First-principles data

* zirconium tin tantalum oxide Zr2Sn4Ta2O13 (P1, no. 1): r2SCAN computed bandgap 1.8 eV
* Cs2XeF6 (Cmce, no. 64): r2SCAN mean atomic volume 23 Å³/atom
* SbI2Cl (P-1, no. 2), start: r²SCAN, carriers: both: G0W0@r2SCAN one-shot GW effective mass of holes in the heaviest direction 8.03 m_0, assured DOS mass md* for holes from G₀W₀ 2.56 m_0, Nv*K* (holes, G_0W_0) 3.1, assured p-type complexity factor calculated with G0W0 2.7
* Cs4H2Te (Cmmm): r2SCAN+rVV10 mean atomic volume 45 Å³/atom
* BeSnBi2 (P4/nmm): r2SCAN+rVV10 total magnetic moment per atom 0.0 μB/atom
* Fe6Si2B (20-21) (P-62m, no. 189): r2SCAN specific surface energy 2.3 J/m²
* niobium chromium manganese silicide Nb3CrMn2Si3 (Amm2, no. 38): r2SCAN mean atomic volume 14 Å³/atom
* SnIrS4 (Pbcm): r2SCAN+rVV10 mean atomic volume 21 Å³/atom
* barium samarium magnesium nitride Ba2SmMgN3 (P-6m2, no. 187): r2SCAN (remark: 4f levels left out) computed minimum direct energy gap 0.92 eV
* zinc nitride (Zn3N2) (P6_3/mmc, no. 194), no spin: r2SCAN mean atomic volume 12 Å³/atom
* manganese osmium oxide MnOs2O6 (P4_2/mnm, no. 136): r2SCAN+U largest atomic magnetic moment 3.90 Bohr magnetons, μ_0M_s 0.00 T, spin polarization ratio at the Fermi energy (absolute value) 0.00 %, min(E_non-FM) − EFM -13 meV per magnetic atom
* C40 chromium disilicide (0001), no spin: r2SCAN specific surface energy 2.0 J/m²
* PrZn3WN5 (P63mc): r2SCAN E_f -0.5 eV atom⁻¹
* titanium molybdenum cobalt germanide TiMoCo2Ge2 (I-42d, no. 122): HSE06 computed bandgap 1.3 eV
* Ni2O(SO4)2·9H2O (P1, no. 1): r2SCAN+rVV10 E_f -1.1 eV atom⁻¹
* RuPSe (P2_1/c, no. 14): r2SCAN+rVV10 E_f -0.7 eV atom⁻¹
* nickel cobalt molybdenum sulfide NiCoMoS4 (P3m1, no. 156): r2SCAN+rVV10 mass per unit volume 5.17 g/cm3, energy relative to competing phases 78 meV/atom, cohesive energy of the solid 4.67 eV atom⁻¹, density of states at the Fermi level 0.33 per eV per atom
* Ti-Nb-Fe-Sn compound Ti3NbFe8Sn4 (Pm-3m, no. 221): r2SCAN bulk modulus B 137 GPa
* sodium calcium manganese telluride NaCa6Mn7Te14 (P2/c, no. 13): r2SCAN largest atomic magnetic moment 4.23 Bohr magnetons, μ_0M_s 0.00 T, spin polarization ratio at the Fermi energy (absolute value) 0.00 %, min(E_non-FM) − EFM -331 meV per magnetic atom
* Ta-Cr-Pd compound Ta2Cr3Pd7 (P-3m1, no. 164): r2SCAN mass per unit volume 11.50 g/cm3, energy relative to competing phases 142 meV/atom, cohesive energy of the solid 4.79 eV atom⁻¹, density of states at the Fermi level 0.43 per eV per atom
* Sr-Cu-In compound SrCuIn5 (P4/mmm, no. 123): r2SCAN mean atomic volume 25 Å³/atom
* MnCoPt (P-3m1): r2SCAN E_f -0.3 eV atom⁻¹
* tantalum carbide Ta3C (P2_1/m, no. 11): r2SCAN mass per unit volume 15.45 g/cm3, energy relative to competing phases 27 meV/atom, cohesive energy of the solid 8.37 eV atom⁻¹, density of states at the Fermi level 0.47 per eV per atom
* niobium manganese carbide Nb4MnC2 (Cmcm, no. 63), double counting: fixed, bands: pbesol, kelvin: 600: PBEsol+DMFT at 600 K with a fixed double counting, paramagnetic DMFT gap in the paramagnetic phase 0.0 eV, mass enhancement m*/m from DFT+DMFT 1.43, DMFT-calculated electronic heat capacity coefficient per f.u. 13.8 mJ/(mol K²), largest dynamically screened local magnetic moment along a single axis in the paramagnetic phase (DMFT) 0.71 Bohr magnetons, maximum instantaneous local moment along a single axis (DMFT) 2.18 Bohr magnetons
* K2ReCl2F4 (P2_1, no. 4): r2SCAN largest atomic magnetic moment 1.42 Bohr magnetons, μ_0M_s 0.00 T, min(E_non-FM) − EFM -1 meV per magnetic atom
* IrPtSnSiSb (Pnma, no. 62): r2SCAN+rVV10 E_f -0.4 eV atom⁻¹
* Mn-Hg-Cd compound Mn2HgCd (I4/mmm, no. 139): r2SCAN mean atomic volume 18 Å³/atom
* zinc aluminum selenide (ZnAl2Se4) (I4_1/a, no. 88): r2SCAN r2SCAN-calculated ε_inf 4.30
* YCu2O4 (C2/c): a study of an altermagnet's splitting in HSE06 (with r2SCAN+U's k-mesh correction) (remark: from a coarse k-mesh) HSE06-calculated average altermagnetic (AM) splitting of opposite-spin bands 0.032 eV
* VMn4B3 (I4/mcm), (102) surface: r2SCAN work function φ 4.3 eV
* antiperovskite Co3ZnC: r2SCAN mass per unit volume 8.20 g/cm3, cohesive energy of the solid 4.55 eV atom⁻¹, density of states at the Fermi level 0.376 per eV per atom
* BaLa3Y2ScHfO12 (P1, no. 1): r2SCAN E_f -3.7 eV atom⁻¹